Computed values

Q: What does GGA-PBEsol give for AgCu2AsS4 in Pmn21, orthorhombic?
A: The formation energy is -0.19 eV per atom.

Task: estimate the optB88-vdW result for a neutral Al-on-B antisite in ScAl2B6 in P6/mmm (54-atom cell).
Answer: density of states within about 0.4 eV of the Fermi level 0.165 states/eV per atom

Task: estimate the r²SCAN result for Al substituting for Zn (site 4 of 5) in Hg3Zn5S8 in Pm (1 in 10).
Answer: lattice constant a 6.936 Å, lattice constant b 3.918 Å, lattice constant c 12.99 Å, mean distance from the doped site to its 4 nearest neighbours 2.295 Å and change in volume per atom 1.199 %

Q: What does HSE06 give for the (100) surface of Al5P3As2 in C2 (13.2 Å film)?
A: The electron affinity is 4.56 eV.

Q: What does PET-OMAD-S (machine-learned potential) give for Y5GeTe4 in I4/m, tetragonal?
A: The formation energy is -1.38 eV per atom.

Task: estimate the GGA-PBEsol result for Pt3Au in R-3m, rhombohedral (remark: doubtful: it relaxed to a cell whose proportions differ from the given one's by over 8%).
Answer: density of states within about 0.4 eV of the Fermi level 1.160 states/eV per atom

Q: What does r²SCAN give for the point defect Pb_Ag in AgCdGaTe3 in Cm, monoclinic (1 of 6 replaced)?
A: The lattice constant a is 15.01 Å, the lattice constant b is 4.554 Å, the lattice constant c is 6.466 Å, the mean distance from the doped site to its 4 nearest neighbours is 3.109 Å and the change in volume per atom is 2.912 %.

Q: What does GGA-PBEsol give for ordered Cd0.25Zn0.5Hg0.25Te in I-4, tetragonal?
A: The volume is 31.0 Å³ per atom.